Simulation summary

Calculations on C1 Ge1 Si1 Sn1 (space group Pmm2, #25) with DFT (LDA) (remark: doubtful: it includes the strain energy of another functional's geometry) yield an energy of mixing ΔE_mix (reference states: SnSiGe₂ and SnSiC₂, both in space group P4̄m2) of 220.6 meV per atom.